Computed values

Calculations on the recoil ejection of Hf from the surface of reconstructed m-HfO2(001) with S_O substitutions at 0.9 nm⁻², introduced after reconstruction of the bare surface (kick along the outward normal to Hf, 5 Hf-O and 1 Hf-S bonds to the surface, 0.88 Å below the highest atom, 1.06 nm² cell at 0 K) with r²SCAN molecular dynamics (remark: not checked against measurements; may be off, as the trajectory didn't conserve energy well) yield an estimated outward kinetic energy E_k retained by HfO2 after ejection by a recoil of 15.38 eV of 0.53 eV.